Computed values

r2SCAN meta-GGA run on monoclinic HNiTa₂ [Cc] finished: maximum zone-center phonon frequency without the nonanalytic correction = 1325 cm⁻¹, lowest optical phonon frequency = 64 cm⁻¹, vibrational frequency of hydrogen moving in phase with its own copies = 1213 cm⁻¹